DFT results

anti-B-sesquioxide-type Mg<sub>3</sub>N<sub>2</sub>, neutral missing Mg atom (v<sub>Mg</sub>) (site 4 of 5), simulation box of 45 atoms
functional: DFT-HSE06
calculated widest gap near the Fermi level: 1.678 eV
calculated gap between filled and empty levels: 0.000 eV
net spin moment of the cell: 2 μB
largest spin moment on one atom: 0.430 μB
expt.: undoped Mg3N2 (anti-bixbyite, Ia-3): band gap = 2.8 eV

TlCuHfS<sub>3</sub> in #63
functional: SCAN+rVV10
calculated widest gap near the Fermi level: 1.020 eV
calculated gap between filled and empty levels: 1.020 eV

ordered YSc<sub>1.5</sub>In<sub>0.5</sub>N<sub>3</sub> in #10, neutral Sc antisite on the Y site (Sc<sub>Y</sub>), simulation box of 24 atoms
functional: DFT-HSE06
calculated widest gap near the Fermi level: 1.609 eV
calculated gap between filled and empty levels: 1.609 eV

ordered Sn<sub>0.75</sub>Ge<sub>0.25</sub>S<sub>0.75</sub>Se<sub>1.25</sub> in #6
functional: TASK
calculated widest gap near the Fermi level: 1.008 eV
calculated gap between filled and empty levels: 1.008 eV

MgCu2SiSe4 in Pmn21, W substituting for Si, 25% W
functional: DD-r2SCANH
calculated widest gap near the Fermi level: 1.826 eV
calculated gap between filled and empty levels: 1.826 eV
net spin moment of the cell: 2 μB
largest spin moment on one atom: 1.300 μB

Mg<sub>2</sub>HfSnO<sub>6</sub> in #146, neutral missing Mg atom (v<sub>Mg</sub>) (site 2 of 2), simulation box of 40 atoms
functional: RS-DDH
calculated widest gap near the Fermi level: 4.253 eV
calculated gap between filled and empty levels: 1.463 eV
net spin moment of the cell: 2 μB
largest spin moment on one atom: 0.351 μB

LaNaC2O6 in Pmc2_1, Si-on-C substitution (SiC) (site 1 of 2), on 1 of 8 sublattice sites
functional: DFT-HSE06
remark: doubtful: the cell isn't fully relaxed
calculated widest gap near the Fermi level: 6.415 eV
calculated gap between filled and empty levels: 6.415 eV

ordered Sr<sub>0.75</sub>Ca<sub>0.25</sub>SnO<sub>3</sub> in #6
functional: PBEsol0+SOC
calculated widest gap near the Fermi level: 4.337 eV
calculated gap between filled and empty levels: 4.337 eV